We ran transition-state theory on r2SCAN+rVV10 (no better than guessing on published processes) on the initial uptake of MoO2Cl2 after the inhibitor 3-hexyne (100 Pa; a full layer wherever it stays) on clean (001) surface of C54-phase TiSi2 compared with an amorphous HfO2 surface bearing 6.7 OH/nm² (precursor at 10 Pa) (remark: this method missed its lab check on sticking probabilities; first steps on ideal surfaces, not a film's selectivity; one patch of a glass that a learned potential made; the slab has a lower form; this approach missed its lab check on selectivity; uptake on TiSi2(001) may be too high) and found that its decades of uptake selectivity, TiSi2(001) over HfO2, at 250 °C is 0.0 and its decades of uptake selectivity, TiSi2(001) over HfO2, at 400 °C is 0.0.